{"formula": "bare Au(111)", "case": "C atom (in C2H6Al; bonded to 3 H and Al; one of 2 alike) of the adsorbed product of the step AlMe3 → AlMe2* + Me*, coverage 0.86 per nm²", "xc": "r²SCAN ΔSCF on r²SCAN+rVV10 geometries", "remark": "its lab check passed, but had no case like this; the real surface's full reconstruction is left out; the product may have lower forms", "C 1s binding energy (referenced to the Fermi level, calibrated to one measured line) [eV]": 282.75}
{"formula": "HZO", "sg": "Pc, monoclinic", "case": "Y-Y pair (Y_Zr–Y_Hf), polar orthorhombic phase, Hf and Zr in alternate (001) planes, charge -1, spin 1/2, about C1 symmetry, nucleus: Zr with 7 O at 1.98 to 2.26 Å, 3.09 Å from the atom with the most spin", "xc": "DD-PBE0 on HSE06 geometries", "remark": "this charge is never the stable one", "quadrupole interaction constant eQV_zz/h for zirconium-91 [MHz]": 26.3, "net unpaired spin inside the atomic Voronoi polyhedron [electrons]": -0.006}
{"formula": "bixbyite In2O3", "sg": "Ia-3", "case": "Ag on In's site, charge +1, spin 1/2, on the In site with 6 O at a mean 2.18 Å, about Ci symmetry, nucleus: O with 1 Ag at 2.04 Å and 3 In at 2.21 to 2.26 Å, 2.04 Å from the atom with the most spin, mean of 4 alike", "xc": "HSE06 hybrid DFT", "a_iso(¹⁷O) [MHz]": -9.35, "¹⁷O anisotropic hfi parameter (A∥ − a)/2 [MHz]": -6.64, "¹⁷O quadrupole coupling constant [MHz]": -7.51, "electric field gradient asymmetry parameter": 0.23, "net unpaired spin inside the atomic Voronoi polyhedron [electrons]": 0.036, "l = 0 projected spin population in the atom's PAW sphere [electrons]": 0.001}
{"formula": "initial complex of Hf(CH₃O)₂(CH₃)₂ with Al(CH₃)₃ on the gas-phase ligand-exchange pathway to Hf(CH₃O)(CH₃)₃ + Al(CH₃O)(CH₃)₂", "case": "singlet", "xc": "ωB97X-D3(BJ)", "C-Al MBO (additional reactant–reactant bond)": 0.76, "Hirshfeld charge of the first reactant fragment [e]": -0.02}